Relaxed structures from a DFT study of an ordered monolayer of the alkyne C8H6 (R-C≡CH → RCC* + ½ H2, R = phenyl) on bare Ta(110)

They can include metastable forms, forms that only their symmetry keeps from distorting, and reference structures, such as a clean host or a free molecule. Many lattices were held, and may come from another functional. Learned potentials proposed many of the starting structures, and made any amorphous part.

A slab (16 C, 10 H and 20 Ta atoms), relaxed in rev-vdW-DF2 with the first 10 atoms held:
46
Lattice="6.6556 5.3786 0 -3.8032 2.6893 0 0 0 36" pbc="T T F"
Ta -1.902 1.345 1
Ta 0.951 1.345 1
Ta 0 4.034 1
Ta 2.852 4.034 1
Ta 1.902 6.723 1
Ta 0 0 3.329
Ta -0.951 2.689 3.329
Ta 1.902 2.689 3.329
Ta 0.951 5.379 3.329
Ta 3.803 5.379 3.329
Ta -1.901 1.345 5.634
Ta 0.952 1.348 5.609
Ta -0.005 4.037 5.607
Ta 2.848 4.039 5.637
Ta 1.9 6.725 5.656
Ta -0.922 2.729 7.939
Ta 1.875 2.662 7.948
Ta -3.745 2.695 8.061
Ta 0.878 5.39 8.064
Ta 3.792 5.39 8.086
C -1.255 0.981 9.23
C 2.179 4.399 9.233
C -2.313 1.839 9.595
C 3.302 3.633 9.603
H 0.624 1.498 10.805
C -2.476 2.165 11.049
H 1.914 6.138 10.952
C 3.559 3.431 11.065
C -2.907 3.41 11.52
H 1.459 3.467 11.554
C 1.048 6.083 11.613
H 4.888 5.608 11.659
C 2.473 3.403 11.954
C 4.531 6.574 12.002
C 0.798 0.972 12.886
C 1.239 6.026 12.99
H 0.418 1.937 13.217
C 2.669 3.337 13.333
H 2.253 6.016 13.38
C 4.452 6.831 13.368
C -2.649 2.694 13.823
C 3.955 3.302 13.861
H 1.806 3.348 14.002
H 4.748 6.05 14.072
H -2.727 2.903 14.893
H 0.309 5.952 14.942

A slab (16 C, 10 H and 20 Ta atoms), relaxed in rev-vdW-DF2 with the first 10 atoms held:
46
Lattice="6.6556 5.3786 0 -3.8032 2.6893 0 0 0 36" pbc="T T F"
Ta -1.902 1.345 1
Ta 0.951 1.345 1
Ta 0 4.034 1
Ta 2.852 4.034 1
Ta 1.902 6.723 1
Ta 0 0 3.329
Ta -0.951 2.689 3.329
Ta 1.902 2.689 3.329
Ta 0.951 5.379 3.329
Ta 3.803 5.379 3.329
Ta 0.939 1.331 5.627
Ta -1.897 1.352 5.601
Ta 2.85 4.038 5.598
Ta 1.894 6.717 5.648
Ta -0.001 4.052 5.693
Ta 3.816 5.419 7.823
Ta 1.864 2.68 7.945
Ta 2.782 8.009 8.047
Ta -1.073 2.657 8.07
Ta 0.993 5.4 8.176
C 0.325 1.765 9.212
C 3.038 3.872 9.177
C -2.357 3.681 9.586
C 4.24 4.017 9.845
C -1.988 3.662 11.04
H 2.874 7.036 11.017
H -1.264 1.626 11.15
C 4.528 4.379 11.221
H 1.119 2.988 11.297
C -1.45 2.55 11.703
H 2.448 4.552 11.748
C 2.038 7.16 11.713
C 1.565 2.127 11.796
C 3.467 4.555 12.131
C -1.157 2.609 13.064
C 2.273 7.357 13.067
C 1.847 2.178 13.159
H 3.297 7.421 13.428
H -0.735 1.733 13.55
C 3.708 4.724 13.49
H 1.603 3.08 13.72
C -1.399 3.768 13.802
C 5.014 4.763 13.968
H 2.868 4.851 14.176
H -1.17 3.803 14.871
H 5.21 4.904 15.035

A slab (16 C, 10 H and 20 Ta atoms), relaxed in rev-vdW-DF2 with the first 10 atoms held:
46
Lattice="6.6556 5.3786 0 -3.8032 2.6893 0 0 0 36" pbc="T T F"
Ta -1.902 1.345 1
Ta 0.951 1.345 1
Ta 0 4.034 1
Ta 2.852 4.034 1
Ta 1.902 6.723 1
Ta 0 0 3.329
Ta -0.951 2.689 3.329
Ta 1.902 2.689 3.329
Ta 0.951 5.379 3.329
Ta 3.803 5.379 3.329
Ta -1.898 1.346 5.641
Ta 0 4.033 5.641
Ta 2.842 4.036 5.6
Ta 1.9 6.736 5.6
Ta 0.959 1.341 5.675
Ta 3.794 5.32 7.944
Ta 1.003 5.415 7.946
Ta 1.988 2.692 8.057
Ta 2.886 7.99 8.06
Ta -0.934 2.684 8.16
C 0.694 3.691 9.223
C 5.315 6.195 9.221
C -0.408 4.492 9.597
C 4.178 6.948 9.595
C 3.792 6.856 11.042
H 1.157 2.29 11.126
C -0.513 4.816 11.057
H 0.052 0.731 11.225
H 4.476 4.804 11.208
H 1.638 4.853 11.34
C 2.068 2.259 11.719
C 4.08 5.669 11.746
C -3.424 2.535 11.763
C 0.663 4.904 11.83
C 2.004 2.346 13.108
C 3.917 5.598 13.125
C 3.091 7.849 13.148
C 0.597 5.003 13.216
H 1.032 2.432 13.592
H 4.174 4.675 13.64
H -0.184 0.632 13.682
H 1.523 5.036 13.789
C 3.461 6.703 13.843
C -0.636 5.032 13.869
H 3.364 6.656 14.932
H -0.686 5.089 14.961

A slab (16 C, 10 H and 24 Ta atoms), relaxed in rev-vdW-DF2 with the first 12 atoms held:
50
Lattice="5.7048 8.0679 0 -3.8032 2.6893 0 0 0 36" pbc="T T F"
Ta -1.902 1.345 1
Ta 0.951 1.345 1
Ta 0 4.034 1
Ta 2.852 4.034 1
Ta 1.902 6.723 1
Ta 4.754 6.723 1
Ta 0 0 3.329
Ta -0.951 2.689 3.329
Ta 1.902 2.689 3.329
Ta 0.951 5.379 3.329
Ta 3.803 5.379 3.329
Ta 2.852 8.068 3.329
Ta -1.893 1.343 5.628
Ta 0.002 4.024 5.624
Ta -0.94 6.726 5.623
Ta 0.955 9.406 5.63
Ta -2.853 4.031 5.651
Ta 1.904 6.725 5.651
Ta 1.915 2.735 7.948
Ta -0.997 2.718 8.041
Ta 0.913 5.353 7.953
Ta 3.756 5.412 8.042
Ta 5.671 8.036 7.974
Ta 2.872 8.114 7.97
C 0.352 1.77 9.187
C 1.301 7.151 9.185
C -2.318 3.722 9.537
C 2.381 6.338 9.536
H 2.759 3.991 10.941
H 0.053 4.197 10.872
C -1.994 3.502 10.984
C 2.732 6.155 10.982
H 5.518 8.172 11.439
H 2.745 8.288 11.364
C -0.734 3.806 11.524
C 2.881 4.885 11.562
C -2.995 3.013 11.84
C 2.883 7.291 11.796
C -0.475 3.611 12.881
C 3.19 4.753 12.916
C 3.199 7.157 13.148
C -2.732 2.814 13.195
H 0.517 3.847 13.275
H -0.494 6.443 13.342
C -1.472 3.109 13.722
C 3.356 5.889 13.713
H 3.316 8.057 13.758
H 2.178 10.498 13.841
H -1.266 2.951 14.783
H 3.605 5.784 14.772

A slab (16 C, 10 H and 24 Ta atoms), relaxed in rev-vdW-DF2 with the first 12 atoms held:
50
Lattice="0 8.0679 0 -5.7048 0 0 0 0 36" pbc="T T F"
Ta -4.754 1.345 1
Ta -1.902 1.345 1
Ta -2.852 4.034 1
Ta 0 4.034 1
Ta -3.803 6.723 1
Ta -0.951 6.723 1
Ta -2.852 0 3.329
Ta 0 0 3.329
Ta -3.803 2.689 3.329
Ta -0.951 2.689 3.329
Ta -4.754 5.379 3.329
Ta -1.902 5.379 3.329
Ta -2.884 3.994 5.596
Ta -0.919 6.756 5.635
Ta -1.926 1.329 5.691
Ta -4.783 1.359 5.662
Ta -0.023 4.047 5.661
Ta -3.79 6.745 5.693
Ta -1.95 5.337 7.81
Ta -4.911 5.495 7.925
Ta -0.05 0.075 7.991
Ta -0.971 2.686 7.963
Ta -3.845 2.801 8.102
Ta -2.924 7.963 8.201
C -3.418 4.537 9.185
C -4.235 0.98 9.296
C -5.37 1.768 9.589
C -3.228 5.888 9.56
H -1.905 3.081 10.537
H -1.31 7.388 10.787
C -5.685 2.172 10.989
C -3.204 6.351 10.965
C -1.151 2.881 11.308
H -5.058 5.354 11.487
C -2.14 7.13 11.456
H -3.86 1.338 11.798
C -4.233 5.975 11.851
C -4.773 1.895 12.025
C -1.392 3.337 12.603
H -2.304 3.903 12.813
C -2.107 7.537 12.791
H -1.271 0.077 13.147
C -4.196 6.379 13.183
C -5.022 2.333 13.326
C -0.473 3.064 13.621
C -3.136 7.162 13.658
H -5.002 6.075 13.856
H -4.299 2.104 14.114
H -0.659 3.416 14.639
H -3.112 7.474 14.705

A slab (16 C, 10 H and 24 Ta atoms), relaxed in rev-vdW-DF2 with the first 12 atoms held:
50
Lattice="-8.5573 0 0 -0.9508 -5.3786 0 0 0 36" pbc="T T F"
Ta -8.557 -4.034 1
Ta -5.705 -4.034 1
Ta -2.852 -4.034 1
Ta -6.656 -1.345 1
Ta -3.803 -1.345 1
Ta -0.951 -1.345 1
Ta -7.607 -2.689 3.329
Ta -4.754 -2.689 3.329
Ta -1.902 -2.689 3.329
Ta -5.705 0 3.329
Ta -2.852 0 3.329
Ta 0 0 3.329
Ta -5.7 -4.039 5.635
Ta -2.847 -4.038 5.637
Ta -6.651 -1.35 5.636
Ta -0.946 -1.35 5.636
Ta -8.558 -4.036 5.661
Ta -3.805 -1.345 5.66
Ta -3.794 -5.337 7.969
Ta -4.791 -2.72 7.972
Ta -7.597 -2.648 7.971
Ta -0.038 -0.028 7.969
Ta -6.703 -5.35 8.052
Ta -1.948 -2.66 8.057
C -9.164 -3.61 9.212
C -4.411 -0.92 9.208
C -8.053 -4.393 9.521
C -3.302 -1.704 9.522
C -7.657 -4.691 10.936
C -2.9 -1.963 10.943
H -4.094 -3.754 11.134
H -6.365 -2.969 11.115
H -7.92 -1.096 11.073
H -1.624 -0.222 11.071
C -6.783 -3.841 11.626
C -3.415 -3.062 11.642
C -2.031 -1.086 11.606
C -7.235 -0.425 11.602
C -1.684 -1.306 12.938
C -6.891 -0.686 12.928
C -6.44 -4.105 12.952
C -3.066 -3.28 12.975
H -7.313 -1.561 13.426
H -1.001 -0.613 13.433
H -3.474 -4.146 13.498
H -5.751 -3.433 13.468
C -6.961 -5.221 13.608
C -2.195 -2.407 13.628
H -5.733 -0.056 14.643
H -1.913 -2.585 14.669

A slab (24 Ta atoms), relaxed in rev-vdW-DF2 with the first 12 atoms held:
24
Lattice="5.7048 8.0679 0 -3.8032 2.6893 0 0 0 36" pbc="T T F"
Ta -1.902 1.345 1
Ta 0.951 1.345 1
Ta 0 4.034 1
Ta 2.852 4.034 1
Ta 1.902 6.723 1
Ta 4.754 6.723 1
Ta 0 0 3.329
Ta -0.951 2.689 3.329
Ta 1.902 2.689 3.329
Ta 0.951 5.379 3.329
Ta 3.803 5.379 3.329
Ta 2.852 8.068 3.329
Ta -1.901 1.344 5.647
Ta 0.951 1.345 5.648
Ta 0 4.034 5.647
Ta 2.852 4.034 5.647
Ta 1.902 6.723 5.647
Ta 4.754 6.723 5.647
Ta -3.803 2.688 7.889
Ta -0.951 2.689 7.888
Ta 1.902 2.69 7.889
Ta 0.949 5.379 7.888
Ta 3.803 5.379 7.889
Ta 2.853 8.067 7.888

A slab (16 C, 10 H and 28 Ta atoms), relaxed in rev-vdW-DF2 with the first 14 atoms held:
54
Lattice="0 8.0679 0 -6.6556 2.6893 0 0 0 36" pbc="T T F"
Ta -1.902 1.345 1
Ta -5.705 4.034 1
Ta -2.852 4.034 1
Ta 0 4.034 1
Ta -3.803 6.723 1
Ta -0.951 6.723 1
Ta -4.754 9.412 1
Ta 0 0 3.329
Ta -3.803 2.689 3.329
Ta -0.951 2.689 3.329
Ta -4.754 5.379 3.329
Ta -1.902 5.379 3.329
Ta -5.705 8.068 3.329
Ta -2.852 8.068 3.329
Ta -2.854 4.022 5.643
Ta -0.001 4.042 5.636
Ta -5.706 4.051 5.639
Ta -3.805 6.726 5.634
Ta -0.966 6.727 5.633
Ta -1.891 1.348 5.681
Ta -4.74 9.418 5.662
Ta -4.753 5.381 7.942
Ta -3.757 2.665 7.993
Ta -0.921 2.744 8.041
Ta -1.918 5.384 7.983
Ta -5.675 8.038 7.974
Ta -2.844 8.021 7.954
Ta -6.634 2.7 8.058
C -0.339 6.233 9.24
C -5.005 3.652 9.288
C -6.199 4.37 9.484
C -1.469 7.038 9.52
H -2.158 2.074 10.09
H -3.929 7.782 10.537
C -0.078 2.508 10.566
C -1.471 2.769 10.614
C -1.801 7.521 10.883
C -3.096 7.939 11.238
C -2.016 3.692 11.523
H -3.097 3.856 11.523
H -4.827 5.694 11.475
C -5.905 5.88 11.492
H -6.412 10.056 11.554
C -0.768 7.68 11.831
C -1.185 4.336 12.426
C -6.459 6.749 12.417
C -3.34 8.549 12.471
H -4.345 8.907 12.706
H -1.597 5.044 13.149
C -1.02 8.255 13.073
H -5.81 7.232 13.151
C -2.306 8.707 13.395
H -0.203 0.309 13.789
H -2.496 1.117 14.359

A slab (16 C, 10 H and 28 Ta atoms), relaxed in rev-vdW-DF2 with the first 14 atoms held:
54
Lattice="0 8.0679 0 -6.6556 2.6893 0 0 0 36" pbc="T T F"
Ta -1.902 1.345 1
Ta -5.705 4.034 1
Ta -2.852 4.034 1
Ta 0 4.034 1
Ta -3.803 6.723 1
Ta -0.951 6.723 1
Ta -4.754 9.412 1
Ta 0 0 3.329
Ta -3.803 2.689 3.329
Ta -0.951 2.689 3.329
Ta -4.754 5.379 3.329
Ta -1.902 5.379 3.329
Ta -5.705 8.068 3.329
Ta -2.852 8.068 3.329
Ta -1.899 1.35 5.636
Ta -5.702 4.034 5.634
Ta -2.864 4.035 5.633
Ta -0.948 6.738 5.638
Ta -4.752 9.397 5.644
Ta -6.638 6.727 5.663
Ta -3.789 6.724 5.681
Ta -6.645 2.686 7.942
Ta -3.81 2.688 7.983
Ta -0.913 2.653 7.975
Ta -4.737 5.324 7.953
Ta -5.649 8.038 7.996
Ta -2.814 8.117 8.04
Ta -1.87 5.383 8.056
C -2.234 3.542 9.237
C -0.245 6.336 9.286
C -3.365 4.345 9.52
C -1.439 7.054 9.482
H -4.056 7.421 10.09
H -5.822 5.072 10.564
C -1.981 7.868 10.571
C -3.376 8.116 10.621
C -3.691 4.812 10.891
C -4.985 5.219 11.262
H -0.078 0.303 11.484
C -1.157 0.482 11.501
H -1.64 4.658 11.542
C -3.928 9.029 11.536
H -5.011 9.184 11.539
C -2.651 4.963 11.832
C -1.718 1.343 12.431
C -3.102 1.607 12.442
C -5.221 5.807 12.507
H -6.227 6.152 12.759
C -2.894 5.521 13.083
H -1.073 1.826 13.168
H -3.519 2.308 13.168
C -4.179 5.961 13.423
H -2.07 5.64 13.792
H -4.363 6.424 14.395

A slab (16 C, 10 H and 28 Ta atoms), relaxed in rev-vdW-DF2 with the first 14 atoms held:
54
Lattice="-9.5081 2.6893 0 -0.9508 -5.3786 0 0 0 36" pbc="T T F"
Ta -2.852 -4.034 1
Ta -9.508 -1.345 1
Ta -6.656 -1.345 1
Ta -3.803 -1.345 1
Ta -0.951 -1.345 1
Ta -7.606 1.345 1
Ta -4.754 1.345 1
Ta -7.606 -2.689 3.329
Ta -4.754 -2.689 3.329
Ta -1.902 -2.689 3.329
Ta -8.557 0 3.329
Ta -5.705 0 3.329
Ta -2.852 0 3.329
Ta 0 0 3.329
Ta -3.804 -1.353 5.642
Ta -0.952 -1.345 5.626
Ta -7.604 1.346 5.63
Ta -4.758 1.346 5.647
Ta -2.86 -4.046 5.65
Ta -9.509 -1.344 5.666
Ta -6.651 -1.338 5.654
Ta -1.888 -2.692 7.941
Ta -7.66 -2.688 7.957
Ta -5.698 0.035 7.992
Ta -2.869 -0.043 7.975
Ta -0.056 -0.011 7.964
Ta -8.569 0.061 7.96
Ta -4.79 -2.68 8.085
C -3.435 -3.637 9.248
C -7.296 -0.894 9.21
C -2.305 -4.424 9.463
C -6.189 -1.699 9.514
C -1.69 -4.894 10.737
H -9.67 -0.672 10.775
C -5.807 -2.033 10.926
H -2.122 -1.165 10.994
H -4.384 -0.417 11.105
H -6.23 1.679 11.07
C -10.082 -1.546 11.286
C -1.261 -0.636 11.414
C -6.423 -3.103 11.592
C -4.854 -1.266 11.612
C -9.501 -1.998 12.471
C -0.691 -1.071 12.608
C -6.079 -3.409 12.908
C -4.504 -1.578 12.925
H -8.623 -1.482 12.869
H -1.114 -1.939 13.119
C -9.079 2.273 13.135
H -3.752 -0.973 13.439
H -5.615 1.129 13.409
C -5.111 -2.655 13.578
H -8.62 1.916 14.06
H -4.836 -2.902 14.606
